Computed values

InGaZnO₄ (amorphous, low density, 5.53 g/cm³), Zn atom (bonded to 3 O; 3.13 Å from the defect) at an O vacancy (charge +2; the missing O was bonded to 1 Ga and 3 Zn; nearest metals Ga at 2.3 Å, Zn at 2.6 Å, Zn at 3.1 Å, Zn at 3.5 Å and Ga at 3.6 Å)
functional: DFT-r2SCAN
remark: not checked against measurements; a learned potential made the glass; without the cell's charged background, about 0.2 eV higher per unit of positive charge; with the core hole its sign may differ
initial-state Zn 1s binding-energy shift (relative to its element's mean in the defect-free film): 0.86 eV
initial-state Zn 1s binding-energy shift (relative to the same atom without the defect): -0.25 eV